Simulation summary

| Formula | Space group | Case | Theory | Remark | Result |
|---|---|---|---|---|---|
| PtAu4 | I4/m | neutral Pt self-interstitial (Pt(i)), platinum-rich, 30 atoms/cell | DFT-LDA | doubtful: it includes the strain energy of another functional's geometry | formation enthalpy 2.99 eV |
| BaAu2SiSe4 | I222 | Sb substituting for Si, 1 in 4 | HSE06 hybrid DFT | doubtful: a missing or small moment may come from starting with too little spin, or none | ΔE_sub 1.98 eV |